DFT results

DFT (PBEsol) predicts that HfV2CN2 (I4mm) has an in-plane ρλ product of 5.277 10⁻¹⁶ Ω m², a product of resistivity and electron mean free path along the c direction of 54.86 10⁻¹⁶ Ω m², a Poisson's ratio (Voigt–Reuss–Hill average) of 0.251, a longitudinal wave velocity of the polycrystalline aggregate of 7.500 km s⁻¹, a polycrystalline transverse sound velocity of 4.324 km s⁻¹ and a θD^el of 668.2 K.
DFT (r2SCAN) predicts that ScPtCd (I4mm) (in the unit cell of ScPtAu) has an in-plane ρλ product of 15.26 10⁻¹⁶ Ω m² and a product of resistivity and electron mean free path along the c direction of 42.01 10⁻¹⁶ Ω m².
BEEF-vdW predicts that NbSn2 (I4/mmm) has an in-plane ρλ product of 15.42 10⁻¹⁶ Ω m² and a product of resistivity and electron mean free path along the c direction of 22.41 10⁻¹⁶ Ω m².
DFT (PBEsol) gives Ca2YCu3 (P4/mmm) an in-plane ρλ product of 9.958 10⁻¹⁶ Ω m², a product of resistivity and electron mean free path along the c direction of 15.79 10⁻¹⁶ Ω m², a Poisson's ratio (Voigt–Reuss–Hill average) of 0.280, a longitudinal wave velocity of the polycrystalline aggregate of 4.193 km s⁻¹, a polycrystalline transverse sound velocity of 2.317 km s⁻¹ and a θD^el of 278.7 K.
DFT (r2SCAN) predicts that Ti3WAu2 (P4/mmm) has an in-plane ρλ product of 9.873 10⁻¹⁶ Ω m² and a product of resistivity and electron mean free path along the c direction of 14.44 10⁻¹⁶ Ω m².
DFT (r2SCAN) predicts that Ta2TiNi (P4mm) (in the unit cell of Zr2TiNi) has an in-plane ρλ product of 10.52 10⁻¹⁶ Ω m² and a product of resistivity and electron mean free path along the c direction of 21.58 10⁻¹⁶ Ω m².
r2SCAN+rVV10 predicts that PtCuAl2 (I-4m2) has an in-plane ρλ product of 12.41 10⁻¹⁶ Ω m² and a product of resistivity and electron mean free path along the c direction of 21.28 10⁻¹⁶ Ω m².
DFT (PBEsol) predicts that CaHfGa (P4/nmm) has an in-plane ρλ product of 13.98 10⁻¹⁶ Ω m², a product of resistivity and electron mean free path along the c direction of 80.12 10⁻¹⁶ Ω m², a Poisson's ratio (Voigt–Reuss–Hill average) of 0.288, a longitudinal wave velocity of the polycrystalline aggregate of 3.708 km s⁻¹, a polycrystalline transverse sound velocity of 2.024 km s⁻¹ and a θD^el of 232.0 K.
DFT (r2SCAN) predicts that InGa2Zn (R-3m) has an in-plane ρλ product of 6.830 10⁻¹⁶ Ω m² and a product of resistivity and electron mean free path along the c direction of 9.322 10⁻¹⁶ Ω m².
DFT (r2SCAN) gives Mo3Ru (P4/mmm) an in-plane ρλ product of 4.942 10⁻¹⁶ Ω m² and a product of resistivity and electron mean free path along the c direction of 6.815 10⁻¹⁶ Ω m².
DFT (PBEsol) predicts that Ga3C (R-3m) has an in-plane ρλ product of 10.14 10⁻¹⁶ Ω m² and a product of resistivity and electron mean free path along the c direction of 7.812 10⁻¹⁶ Ω m².
DFT (PBEsol) gives Sr2CaAu (P4mm) an in-plane ρλ product of 21.52 10⁻¹⁶ Ω m², a product of resistivity and electron mean free path along the c direction of 18.43 10⁻¹⁶ Ω m², a Poisson's ratio (Voigt–Reuss–Hill average) of 0.264, a longitudinal wave velocity of the polycrystalline aggregate of 2.946 km s⁻¹, a polycrystalline transverse sound velocity of 1.670 km s⁻¹ and a θD^el of 168.2 K.